vdW-DF2 run on Sr2Rh4ZnGa3 (space group C222), Sn substituting for Ga (4-fold site), 1 in 9 (remark: doubtful: it includes the strain energy of another functional's geometry) finished: substitution energy = 0.47 eV
PBEsol run on monoclinic ZrMo2O8 (space group C2/c) finished: median optical excitation energy = 6.294 eV
r2SCAN run on LaScP2 (space group R-3m), (10-10) surface, thickness t = 11.5 Å finished: D(E) averaged from about 0.2 eV below to about 0.2 eV above E_F = 0.459 states/eV per atom
r2SCAN run on Mg5Zn (space group Pmmm), Cd-on-Zn substitution, 1-in-12 replacement finished: substitution energy = 0.03 eV
PBEsol run on Ba2CdTeO6 (space group Fm-3m), (110) surface, 11.8 Å film finished: ionization potential = 5.84 eV
PBEsol run on Cs2Al2P2S (space group C2/m), (010) surface, thickness t = 9.9 Å finished: calculated min. direct gap = 1.661 eV
PBEsol run on IrNi5 (space group P-62m), (10-10) surface, thickness t = 15.0 Å finished: D(E) averaged from about 0.2 eV below to about 0.2 eV above E_F = 1.633 states/eV per atom, spin polarization near the Fermi level = -48.14 %, largest atomic spin magnetic moment = 0.767 Bohr magnetons
PBEsol run on TiCuAl (space group I4mm), Au-on-Cu substitution, 1-in-9 replacement finished: substitution energy = -0.44 eV